DFT results

Hf4Cu4Ge2Si2Bi3Sb [Fmm2] | GGA-PBEsol | cell volume per atom: 18.5 Å³ per atom
TiRh4Al5 [P4/mmm] | GGA-PBEsol | formation energy from the elements: -0.95 eV per atom
iron diboride [P63/mmc], (10-10) face, 7.2 Å thick film | optPBE-vdW (remark: doubtful: it includes the strain energy of another functional's geometry) | E_surf: 2.49 J m⁻²
stannite Cu2HgSnSe4 [I-42m], Cl_Se, 1/16 substitution | PBE0 | calculated widest band gap in the vicinity of the Fermi level: 0.786 eV | calculated HOMO-LUMO gap: 0.786 eV | total spin moment ms of the cell: 1 μ_B | maximum atom-resolved spin moment: 0.186 μ_B [observed: undoped Cu2HgSnSe4 (tetragonal, I-42m): band gap 0.17 eV]
Zr2Ta6Rh [Immm] | PET-OMat-S (machine-learned potential) | formation energy from the elements: -0.04 eV per atom
lithium tantalate [Cmcm], (010) face, 15.1 Å thick film | MACE-MPA-0+D3(BJ) (machine-learned potential) | E_surf: 2.86 J m⁻²
Hf2Mo3Si4 [P21/c] | PET-OMAD-S (machine-learned potential) | lowest optical-branch frequency at the BZ center (negative for an imaginary mode): 92.10 cm-1
Ga2AlSb3 [P63mc], (10-10) face, 11.2 Å thick film | HISS+SOC | E_vac − E_CBM: 3.91 eV